formula  space group  system  functional  remark  result
rhombohedral Ag2MgSnCl6 (silver magnesium tin chloride)  R3, rhombohedral  -  DFT (PBEsol)  -  heat of formation -1.04 eV per atom
orthorhombic Ga3PN2  Cmc21, orthorhombic  -  DSH  -  computed electronic band gap 3.10 eV
tetragonal VWO5 (vanadium tungsten oxide)  P4/n, tetragonal  -  rVV10  -  bulk elastic modulus 32 GPa
tetragonal Ti3In2Al intermetallic  P4/mmm, tetragonal  keeping the Sc3In2Al lattice  AM05  -  density of states within about 0.2 eV of the Fermi energy 1.118 states/eV per atom
cubic LiMgCuSn intermetallic  F-43m, cubic  keeping the LiMgPtSn lattice  DFT-LDA  -  density of states within about 0.2 eV of the Fermi energy 0.171 states/eV per atom; avg. Fermi velocity v_F 8.345 10⁵ m/s
cubic Sr6Pb2SO  Fm-3m, cubic  -  SOGGA11  -  m_e* 0.13 m_e
tetragonal CuHg2AlTe4 (copper mercury aluminum telluride)  I-42m, tetragonal  -  DFT (PBEsol)  -  atomic volume 30.4 Å³/atom
cubic ordered Ba0.25Sr0.75Te  Pm-3m, cubic  -  MACE-MPA-0 (machine-learned potential)  -  heat of formation -1.76 eV per atom
rhombohedral ordered Mg0.5Zn0.5S  R3m, rhombohedral  (0001)-plane biaxial strain: -1.5%  DFT (r2SCAN)  -  E(ε) − E(0) 4.231 meV/atom; average in-plane stress (σ_xx + σ_yy)/2 (tensile > 0) -2.106 GPa
rhombohedral Ba3PtAu2P3 (barium platinum gold phosphide)  R32, rhombohedral  -  hybrid DFT (HSE06)  -  heat of formation -1.04 eV per atom
CrB-type YSi  -  (100)-plane biaxial strain: -1.5%  MACE-MPA-0 (machine-learned potential)  -  E(ε) − E(0) 4.939 meV/atom; average in-plane stress (σ_xx + σ_yy)/2 (tensile > 0) -2.497 GPa
tetragonal Al3PAs2  I-4m2, tetragonal  -  PET-OMat-S+D3(BJ) (machine-learned potential)  -  bulk elastic modulus 78 GPa
LuIn2Ga2N5  Imm2  -  DFT (r2SCAN)  without LO-TO splitting  highest phonon wavenumber at q = 0 (without LO–TO splitting) 654 1/cm
HfSnO4  P-421m  -  DFT (r2SCAN)  -  lowest zone-center optical phonon frequency (negative if imaginary) 101.6 1/cm; lattice thermal conductivity perpendicular to the c axis at 300 K 19.71 W/m·K
Co2HfSi2  I4/mmm  +3% biaxial strain in the (100) plane  BLYP  -  computed electronic band gap 0.00 eV
rhombohedral BaSrZnGe (barium strontium zinc germanide)  R3m, rhombohedral  -  hybrid DFT (HSE06)  -  density of states within about 0.2 eV of the Fermi energy 0.324 states/eV per atom; avg. Fermi velocity v_F 2.614 10⁵ m/s